Simulation summary

rev-vdW-DF2 gives CH2OH adsorbed on Ru(0001) precovered with 1.3 dmpd per nm² (1.59 nm² cell, dmpd: 2,4-dimethylpentadienyl) a shortest C–Ru bond length between adsorbate and surface of 2.13 Å, a shortest O–Ru bond length between adsorbate and surface of 2.26 Å, an intramolecular C–H bond length of the adsorbed species of 1.10 Å, an intramolecular C–O bond length of the adsorbed species of 1.49 Å and an intramolecular O–H bond length of the adsorbed species of 0.98 Å.